Computed values

formula; symmetry; functional; energy above hull [meV/atom]; density [g/cm³]
ZrNiF6; Fm-3m; r²SCAN+U; 23; 3.41